[r2SCAN+rVV10] a shorted capacitor of polar (Pca21) HfO2 (001) between Mo(110) electrodes, 8 cation planes thick, bcc Mo strained to fit the film, abrupt single-domain model, polarization counted from cubic fluorite, with 1/2 O added for each outermost cation at its top interface, polarized toward the top interface (remark: not checked against measurements): zero-field out-of-plane polarisation of the structure at the film centre, referenced to the cubic fluorite phase = 52.9 μC cm⁻², D (mid-film) = 52.5 μC cm⁻², out-of-plane strain at the film center relative to bulk with the same in-plane lattice parameters = 0.0 %, bulk ⟨Δz⟩ (mean out-of-plane polar cation–anion offset) = 0.29 Å
[r2SCAN+rVV10] Nb(110)/wz-GaN(0001)/Nb(110) heterostructure under short-circuit conditions, 8 cation planes thick, bcc Nb strained to fit the film, single domain (remark: not checked against measurements; an electrode reconstructed; an interface reacted; a band edge is near the Fermi level in r2SCAN+rVV10, so carriers may spill into the film): zero-field out-of-plane polarisation of the structure at the film centre, referenced to the layered hexagonal structure = 135.6 μC cm⁻², D (mid-film) = 137.9 μC cm⁻²